DFT results

According to r2SCAN+rVV10, a free-standing (011) film of 10 cation layers cut from monoclinic (P21/c) HfO2 (bare) (remark: not checked against measurements) has a tensile (+) or compressive (−) surface stress along the cell's 5.09 Å axis of -1.68 N/m, a surface stress τ transverse to the 5.09 Å unit-cell edge (τ > 0 tensile) of 2.07 N/m and an absolute value of the shear surface stress τxy with x parallel to the 5.09 Å lattice vector of 0.29 N/m.